First-principles data

At the r²SCAN+rVV10 level, Zr_Al at the 180° domain wall parallel to (10-10) in hexagonal wurtzite AlN (inversion boundary IDB* with zigzag structure, defect with q = +1, periodic wall area 93 Å² per defect) shows a shortest bond length of Zr at its most favorable position at the domain wall of 2.03 Å, a Q_B(Zr), lowest-energy site at the wall of 2.32 e, a shortest bond length of Zr in the energetically favoured domain of 2.03 Å and a Q_B(Zr), lower-energy domain of 2.30 e.